| crystal | space group | case | functional | remark | result |
|---|---|---|---|---|---|
| Ba2NaAgCu2O4 | P-1 | Pd substituting for Cu (6-fold site), 1 in 6 | PBE | - | net spin magnetization integrated over the cell 1 μB; largest local spin magnetic moment μ$_{spin}$ 0.447 μB |
| Zr$_2$S$_3$Se | #164 | neutral S vacancy (site 2 of 3), 36-atom cell | PBE+D3(BJ) | doubtful: the moment doesn't fit the electron count, so bands are partly filled on this k-mesh | net spin magnetization integrated over the cell 1.492 μB; largest local spin magnetic moment μ$_{spin}$ 0.278 μB |
| BiSbS$_3$ | - | Bi-site Ti in a sheet, 1 in 4 | LDA | doubtful: the moment doesn't fit the electron count, so bands are partly filled on this k-mesh | net spin magnetization integrated over the cell 0.778 μB; largest local spin magnetic moment μ$_{spin}$ 0.509 μB |
| As$_2$S$_3$ | #12 | As-site Ge (6-fold site), 1 in 12 | PBE+D3(BJ) | doubtful: the moment doesn't fit the electron count, so bands are partly filled on this k-mesh | net spin magnetization integrated over the cell 0.667 μB; largest local spin magnetic moment μ$_{spin}$ 0.091 μB |
| Al$_2$Se$_2$ClBr | #25 | neutral Al vacancy (next to 2 Cl and 4 Se), under -1.2% of biaxial strain in the (001) plane (on the ordered crystal's own axes), 24-atom cell | PBE+D3(BJ) | - | net spin magnetization integrated over the cell 1 μB; largest local spin magnetic moment μ$_{spin}$ 0.181 μB |
| rhombohedral BiFeO3 | R3c | Mn substituting for Fe, 1 in 6 | PBE | - | net spin magnetization integrated over the cell 0.996 μB; largest local spin magnetic moment μ$_{spin}$ 3.716 μB |
| Al6PAs5 | Cm | Sn substituting for As (site 3 of 5), 1 in 10 | PBE+D3(BJ) | doubtful: the moment doesn't fit the electron count, so bands are partly filled on this k-mesh | net spin magnetization integrated over the cell 0.544 μB; largest local spin magnetic moment μ$_{spin}$ 0.235 μB |
| beta-Sn3N4 | P63/m | neutral Li interstitial, 28-atom cell | vdW-DF-C09 | doubtful | net spin magnetization integrated over the cell 0.001 μB; largest local spin magnetic moment μ$_{spin}$ 0.000 μB |
| NaLiTaNbO$_6$ | #146 | Na-site Ca, 1 in 4 | PBE | doubtful | net spin magnetization integrated over the cell 0.224 μB; largest local spin magnetic moment μ$_{spin}$ 0.034 μB |
| Mo2SeTe3 | P3m1 | neutral Se vacancy, 24-atom cell | rev-vdW-DF2 | - | net spin magnetization integrated over the cell 0.010 μB; largest local spin magnetic moment μ$_{spin}$ 0.003 μB |
| CaHfNi$_{10}$ | #191 | Ni-site Cd (site 1 of 3), 10% Cd | PBEsol | doubtful | net spin magnetization integrated over the cell 1.715 μB |
| GeSi$_{11}$ | #156 | Ge-site Al, 1 in 4 | PBE | doubtful: the moment doesn't fit the electron count, so bands are partly filled on this k-mesh | net spin magnetization integrated over the cell 0.555 μB; largest local spin magnetic moment μ$_{spin}$ 0.088 μB |
| Cu2GaAlO4 | P-3m1 | neutral Cu-on-Al antisite, under -1.2% of biaxial strain in the (0001) plane, 32-atom cell | PBEsol | doubtful: the moment doesn't fit the electron count, so bands are partly filled on this k-mesh | net spin magnetization integrated over the cell 1.685 μB; largest local spin magnetic moment μ$_{spin}$ 0.710 μB |
| WMoSe3Te | P3m1 | I substituting for Se (site 2 of 6), 1 in 18 | PBE+D3(BJ) | doubtful: the moment doesn't fit the electron count, so bands are partly filled on this k-mesh | net spin magnetization integrated over the cell 0.625 μB; largest local spin magnetic moment μ$_{spin}$ 0.127 μB |
| Ga$_6$SeS$_5$ | - | Ga-site Zn (site 3 of 6) in a sheet, 1 in 18 | LDA | doubtful | net spin magnetization integrated over the cell 0.500 μB; largest local spin magnetic moment μ$_{spin}$ 0.055 μB |
| beta-Si$_3$N$_4$ | #176 | neutral N vacancy (site 1 of 2), 28-atom cell | LDA | - | net spin magnetization integrated over the cell 1 μB; largest local spin magnetic moment μ$_{spin}$ 0.047 μB |
| AgTlSe | #62 | Se-site As, 1 in 8 | LDA | doubtful | net spin magnetization integrated over the cell 0.121 μB; largest local spin magnetic moment μ$_{spin}$ 0.037 μB |
| hexagonal GaP | - | neutral P vacancy, 36-atom cell | PBE | doubtful | net spin magnetization integrated over the cell 0.195 μB; largest local spin magnetic moment μ$_{spin}$ 0.012 μB |
| Al3InPAs3 | Amm2 | neutral As vacancy (next to 3 Al and 1 In), 32-atom cell | HSEsol | doubtful | net spin magnetization integrated over the cell 0.500 μB; largest local spin magnetic moment μ$_{spin}$ 0.037 μB |
| InGa$_3$Se$_2$S$_2$ | #156 | Se-site Sb (site 1 of 2), 1 in 8 | vdW-DF | doubtful | net spin magnetization integrated over the cell 0.297 μB; largest local spin magnetic moment μ$_{spin}$ 0.050 μB |
| MgAl$_2$O$_4$ spinel | #227 | neutral Al vacancy, 28-atom cell | PBE | - | net spin magnetization integrated over the cell 3 μB; largest local spin magnetic moment μ$_{spin}$ 0.378 μB |
| lithium niobite (LiNbO$_2$) | - | O-site F, 1 in 16 | PBEsol | doubtful | net spin magnetization integrated over the cell 0.125 μB; largest local spin magnetic moment μ$_{spin}$ 0.018 μB |
| Ga$_2$AlP$_2$As | #156 | As-site Si, 1 in 4 | PBEsol+D3 | doubtful | net spin magnetization integrated over the cell 0.000 μB; largest local spin magnetic moment μ$_{spin}$ 0.000 μB |
| AuAlAsBr | #9 | Al-site Si, 1 in 8 | PBEsol | - | net spin magnetization integrated over the cell 1 μB; largest local spin magnetic moment μ$_{spin}$ 0.185 μB |
| W2SSe3 | P3m1 | neutral W vacancy (next to 3 S and 3 Se), 24-atom cell | PBE+D3(BJ) | doubtful | net spin magnetization integrated over the cell 0.378 μB; largest local spin magnetic moment μ$_{spin}$ 0.059 μB |
| SnGeS4 | P3m1 | neutral Ge interstitial, 24-atom cell | optB86b-vdW | - | net spin magnetization integrated over the cell 0.016 μB; largest local spin magnetic moment μ$_{spin}$ 0.003 μB |
| WMoSe$_4$ | #187 | Se-site N (next to 3 Mo), 1 in 16 | r2SCAN+rVV10 | doubtful: the moment doesn't fit the electron count, so bands are partly filled on this k-mesh | net spin magnetization integrated over the cell 0.556 μB; largest local spin magnetic moment μ$_{spin}$ 0.075 μB |
| Mg$_2$SnGeO$_6$ | #146 | Sn-site B, 1 in 4 | LAK | - | net spin magnetization integrated over the cell 1 μB; largest local spin magnetic moment μ$_{spin}$ 0.244 μB |
| brookite (TiO$_2$) | - | Ti-site Sb, 1 in 16 | r²SCAN | doubtful: the moment doesn't fit the electron count, so bands are partly filled on this k-mesh | net spin magnetization integrated over the cell 0.598 μB; largest local spin magnetic moment μ$_{spin}$ 0.056 μB |
| Al$_2$TaNbO$_8$ | #30 | Ta-site Hf, 1 in 4 | r2SCAN+D3(BJ) | doubtful | net spin magnetization integrated over the cell 0.333 μB; largest local spin magnetic moment μ$_{spin}$ 0.071 μB |
| zinc-blende AlP | F-43m | neutral Al vacancy, 54-atom cell | r²SCAN | doubtful: the moment doesn't fit the electron count, so bands are partly filled on this k-mesh | net spin magnetization integrated over the cell 1.248 μB; largest local spin magnetic moment μ$_{spin}$ 0.137 μB |
| B1 NaF | - | neutral native Na interstitial, 32-atom cell | AM05 | doubtful | net spin magnetization integrated over the cell 0.346 μB; largest local spin magnetic moment μ$_{spin}$ 0.012 μB |